Computed values

tetragonal CaLi₂Si (P4/mmm, No. 123)
functional: PBEsol
average v_F: 3.688 10⁵ m/s